Within MACE-MPA-0 (machine-learned potential), O6ScY3 (R-3) (+4.5% [0001] uniaxial strain, lateral dimensions fixed) is found to have an energy relative to the unstrained cell of 16.78 meV/atom and a uniaxial stress, positive in tension of 8.114 GPa. zinc-blende ZnSe (F-43m) ([110]–[001] shear strain: +3.6%) was studied in PET-MAD-S 1.6 (machine-learned potential), where its energy relative to the unstrained cell equals 3.701 meV/atom and its shear stress equals 1.455 GPa. Within SevenNet-l3i5 (machine-learned potential), CoMnNi6 (Pmm2) (uniaxially strained by +0.75% along [001]) is found to have an energy relative to the unstrained cell of 0.444 meV/atom and a uniaxial stress, positive in tension of 1.725 GPa. Mo2IrPt5 (Amm2) (-1% biaxial strain in the (001) plane) was studied in PET-OMat-S (machine-learned potential), where its energy relative to the unstrained cell equals 4.373 meV/atom and its mean in-plane stress, positive in tension equals -4.591 GPa. FeTi2 (I4/mmm) (+0.5% (110) biaxial strain) was studied in PET-OMat-S (machine-learned potential), where its energy relative to the unstrained cell equals 0.432 meV/atom and its mean in-plane stress, positive in tension equals 0.951 GPa. Within GGA-PBEsol, CrKLiO4 (I-4) ((001) in-plane biaxial strain of +2%, no out-of-plane cell relaxation) is found to have an energy relative to the unstrained cell of 1.934 meV/atom and a mean in-plane stress, positive in tension of 1.130 GPa. Within SevenNet-0 (machine-learned potential), Al3Ga2InN6 (P3m1) (-2.25% (0001) biaxial strain) is found to have an energy relative to the unstrained cell of 14.45 meV/atom and a mean in-plane stress, positive in tension of -8.973 GPa. Hg3ZnSe4 (Amm2) (+0.5% biaxial strain in the (100) plane) was studied in Stillinger-Weber (force field), where its energy relative to the unstrained cell equals 0.377 meV/atom and its mean in-plane stress, positive in tension equals 0.453 GPa. Ca3OSi (Imma) (+2% [100] uniaxial strain, lateral dimensions fixed) was studied in r²SCAN, where its energy relative to the unstrained cell equals 3.218 meV/atom and its uniaxial stress, positive in tension equals 2.596 GPa. Within r²SCAN, Te (tellurium) (P3121) ([11-20]–[1-100] shear strain: +1.8%) is found to have an energy relative to the unstrained cell of 0.280 meV/atom and a shear stress of 0.137 GPa. BiNiPd6 (P4/mmm) (+2% [001] uniaxial strain, lateral dimensions fixed) was studied in LDA, where its energy relative to the unstrained cell equals 3.872 meV/atom and its uniaxial stress, positive in tension equals 3.907 GPa. Within PET-OMAD-S (machine-learned potential), V3Co (Pm-3n) (-1% uniaxial strain along [001]) is found to have an energy relative to the unstrained cell of 1.101 meV/atom and a uniaxial stress, positive in tension of -3.035 GPa. Within PET-MAD-S 1.6 (machine-learned potential), vacancy-ordered double perovskite Cs2TeBr6 (Fm-3m) (+0.75% uniaxial strain along [001]) is found to have an energy relative to the unstrained cell of 0.051 meV/atom and a uniaxial stress, positive in tension of 0.076 GPa. WAs2 (tungsten diarsenide) (C2/m) (+2.4% (001) biaxial strain) was studied in PET-OMAD-S (machine-learned potential), where its energy relative to the unstrained cell equals 12.93 meV/atom and its mean in-plane stress, positive in tension equals 4.943 GPa. D022 VPt3 (I4/mmm) (-1.5% biaxial strain in the (100) plane) was studied in MACE-MPA-0 (machine-learned potential), where its energy relative to the unstrained cell equals 7.479 meV/atom and its mean in-plane stress, positive in tension equals -5.528 GPa. Within r2SCAN+D3(BJ), ordered Zr0.5Ti0.5Te2 (P2/m) (uniaxially strained by -2% along [001]) is found to have an energy relative to the unstrained cell of 2.977 meV/atom and a uniaxial stress, positive in tension of -1.610 GPa. Within PET-MAD-S 1.6+D3(BJ) (machine-learned potential), Hg3PbSSe3 (P3m1) (-1.5% (0001) biaxial strain) is found to have an energy relative to the unstrained cell of 2.908 meV/atom and a mean in-plane stress, positive in tension of -1.035 GPa. Within GGA-PBEsol, ordered In0.25Al0.75Sb0.5As0.5 (R3m) (-2.25% (0001) biaxial strain) is found to have an energy relative to the unstrained cell of 10.33 meV/atom and a mean in-plane stress, positive in tension of -2.684 GPa. Within GGA-PBEsol, Fe3AlInSi3 (P-1) (-2% biaxial strain in the (001) plane) (remark: doubtful: two programs disagree under PBEsol) is found to have an energy relative to the unstrained cell of 11.71 meV/atom. Within PET-OMat-S (machine-learned potential), CrMoSb4 (Cm) ((001) in-plane biaxial strain of +2.4%, no out-of-plane cell relaxation) is found to have an energy relative to the unstrained cell of 8.242 meV/atom and a mean in-plane stress, positive in tension of 2.614 GPa. Within r²SCAN, ordered HgSe0.125Te0.875 (Pmm2) (-1.2% (001) biaxial strain) is found to have an energy relative to the unstrained cell of 1.130 meV/atom and a mean in-plane stress, positive in tension of -0.446 GPa. Within GGA-PBEsol, Mg2V2O7 (P-1) (+1% uniaxial strain along [010]) is found to have an energy relative to the unstrained cell of 0.385 meV/atom and a uniaxial stress, positive in tension of 1.003 GPa. Within PET-OMat-S (machine-learned potential), tetragonal molybdenum monoboride (uniaxially strained by +2% along [001]) is found to have an energy relative to the unstrained cell of 4.451 meV/atom and a uniaxial stress, positive in tension of 6.659 GPa. Co5CuTi6 (Cmmm) (-1% (100) biaxial strain) was studied in MACE-MPA-0 (machine-learned potential), where its energy relative to the unstrained cell equals 1.696 meV/atom and its mean in-plane stress, positive in tension equals -2.066 GPa. Mg3Se2SnTe2 (R3m) (-1.2% (11-20) biaxial strain) was studied in GGA-PBEsol, where its energy relative to the unstrained cell equals 2.319 meV/atom and its mean in-plane stress, positive in tension equals -1.267 GPa. Within LDA, Ga2SeSi (I-42d) ([100]–[001] shear strain: +4.5%) is found to have an energy relative to the unstrained cell of 6.435 meV/atom and a shear stress of 2.014 GPa. Within GGA-PBEsol, Cs2NiRh2S4 (Cmme) (-1.6% (001) biaxial strain) is found to have an energy relative to the unstrained cell of 2.429 meV/atom and a mean in-plane stress, positive in tension of -1.007 GPa. Within SevenNet-0 (machine-learned potential), UCu2P2O10 (C2/m) (+2% biaxial strain in the (010) plane) is found to have an energy relative to the unstrained cell of 3.459 meV/atom and a mean in-plane stress, positive in tension of 2.000 GPa. Within PET-OMat-S (machine-learned potential), Co2CuNi (P21/m) (uniaxially strained by -3% along [100]) is found to have an energy relative to the unstrained cell of 6.835 meV/atom and a uniaxial stress, positive in tension of -6.512 GPa. Within EAM (force field), Co9Ta2W (R3m) ((10-10) in-plane biaxial strain of +1.5%, no out-of-plane cell relaxation) is found to have an energy relative to the unstrained cell of 7.375 meV/atom and a mean in-plane stress, positive in tension of 6.203 GPa. Within rVV10, C7H6ClNO4S (P-1) (uniaxially strained by -0.5% along [001]) (remark: doubtful: the cell may not be fully relaxed) is found to have an energy relative to the unstrained cell of 0.059 meV/atom and a uniaxial stress, positive in tension of -0.120 GPa. Within PET-OMAD-S+D3(BJ) (machine-learned potential), ordered Cu2Hf0.5Zr0.5Se3 (Pm) (uniaxially strained by -0.8% along [010]) is found to have an energy relative to the unstrained cell of 0.423 meV/atom and a uniaxial stress, positive in tension of -0.868 GPa.